compound  space group  case  functional  closest He-Ir contact [Å]  separation of the helium atom from the closest ideal He-neighboring iridium lattice site [Å]
Ir  Fm-3m  helium interstitial, energetically preferred site, He with 4 neighboring Ir  r²SCAN  1.75  1.51